DFT results

When V2SSe2 (space group No. 164) (at a pressure of 2 GPa) is calculated with PBE+D3(BJ) (remark: doubtful: the run may have ended in a false, metastable or unconverged electronic or spin state), the lattice parameter a is 3.467 Å, the unit-cell edge length c is 9.776 Å, the density is 4.762 g/cm3, the ⟨dNN⟩ is 2.262 Å, the distance from sulfur to the closest atom in its first coordination shell is 2.157 Å and the maximum distance from S to its first-shell neighbors is 2.157 Å. When Zr2CN (space group No. 166) ([11-20] axis strained uniaxially by -1.5%) is calculated with PBEsol, the lattice parameter a is 3.260 Å, the unit-cell edge length c is 16.05 Å, the density is 7.096 g/cm3, the ⟨dNN⟩ is 2.294 Å, the distance from zirconium to the closest atom in its first coordination shell is 2.292 Å and the maximum distance from Zr to its first-shell neighbors is 2.321 Å.